DFT results

| Crystal | Space group | System | Theory | Remark | Result | experimental value |
|---|---|---|---|---|---|---|
| Al2PAs | P-4m2 | under uniaxial strain of +1% in the [110] direction | r2SCAN+rVV10 | - | theoretical band gap 1.69 eV | - |
| NbTiBa2Te6 | P-3m1 | - | SevenNet-0 (machine-learned potential) | - | bulk modulus 30 GPa | - |
| 3C-SiC | F-43m | - | optB88-vdW | doubtful: it includes the strain energy of another functional's geometry | formation energy -0.28 eV/atom | formation enthalpy -65.3 kJ/mol (cubic, beta, 298.15 K) |
| MnFe2CoNi8 | Pmm2 | - | PET-OMat-S (machine-learned potential) | - | lowest optical phonon at the zone centre (negative if imaginary) 111.2 cm⁻¹ | - |